La2NbRh4As3 in P-4m2 | r2SCAN meta-GGA | shear modulus of elasticity: 58.5 GPa | E: 155 GPa | Poisson ratio: 0.33 | mass per unit volume: 8.90 g/cm³ | inverse volume compressibility: 148 GPa | universal anisotropy index (5G_V/G_R + K_V/K_R − 6): 0.13
PdY₂GeSi in C2/m | r2SCAN meta-GGA | (ρλ)_max (worst transport axis): 41.7 ×10⁻¹⁶ Ω m² | transport spin polarization P_t: 7 %
intermetallic Pt₄CuZn₈ in Pmm2 | r2SCAN meta-GGA | unscreened Drude plasma energy: 5.66 eV | lowest of the three principal unscreened plasma energies: 4.61 eV | lowest plasmon energy: 13.66 eV | LSPR quality factor −ε′/ε″ (λ = 633 nm): 0.60 | solar absorptance at zero transmittance: 33 % | luminous transmittance of a 10 nm thick film: 31 %
intermetallic ZrNiRhIn in F-43m | r2SCAN meta-GGA | unscreened Drude plasma energy: 2.20 eV | lowest of the three principal unscreened plasma energies: 2.05 eV | lowest plasmon energy: 14.00 eV | solar absorptance at zero transmittance: 48 % | luminous transmittance of a 10 nm thick film: 26 % | average interband ε₂ between 800 and 2500 nm: 40
cobalt chromium selenide CoCrSe₂ in Pmm2 | r2SCAN+rVV10 | log-log slope of magnetic moment versus volume: 0.35 | inverse volume compressibility: 25.8 GPa
Ge7Si25 in P1 | r2SCAN meta-GGA | 24 component of the elastic stiffness tensor in Voigt notation: 0.0 GPa | 25 component of the elastic stiffness tensor in Voigt notation: -0.1 GPa | 26 component of the elastic stiffness tensor in Voigt notation: 0.0 GPa | 34 component of the elastic stiffness tensor in Voigt notation: 0.0 GPa | 35 component of the elastic stiffness tensor in Voigt notation: -0.1 GPa | 36 component of the elastic stiffness tensor in Voigt notation: 0.1 GPa
silver osmium bromide Ag₃OsBr₉ in Cc | r2SCAN+rVV10 | shortest Os–Br bond length: 2.41 angstrom | shortest Ag–Br bond length: 2.54 angstrom
intermetallic SrRh₄Sn₆ in I-42m | r2SCAN meta-GGA | imaginary part of the dielectric constant due to interband transitions at 0.5 eV: 21 | imaginary part of the dielectric constant due to interband transitions at 0.75 eV: 16 | imaginary part of the dielectric constant due to interband transitions at 1 eV: 15 | imaginary part of the dielectric constant due to interband transitions at 1.25 eV: 11 | imaginary part of the dielectric constant due to interband transitions at 1.5 eV: 13 | imaginary part of the dielectric constant due to interband transitions at 2 eV: 26